Q: What does r²SCAN+SOC give for tetragonal rutile SnO₂ (-1% isotropic strain within the (110) plane)?
A: The theoretical lowest direct bandgap is 1.983 eV.
Experimentally, SnO2 (P42/mnm) has a band gap of 3.6 eV (n-type).

Task: estimate the rVV10 result for ScLuAl₂O₆ (space group No. 14).
Answer: directionally averaged hole effective mass (harmonic mean) 1.242 m₀

Q: What does DFT-r2SCAN give for Mo₃Cr₃Si₂ (space group No. 155)?
A: The electronic density of states near the Fermi level (within about 0.2 eV) is 0.588 states/eV per atom.

Q: What does DFT-PBEsol give for GdPt4In (space group F-43m) (+0.75% biaxial strain in the (001) plane)?
A: The calculated density is 16.11 g/cc, the nearest-neighbor distance averaged over all atoms is 2.810 Å, the d_min(Gd–first shell) is 3.116 Å, the maximum distance from Gd to its first-shell neighbors is 3.278 Å and the (001) out-of-plane strain is -0.905 %.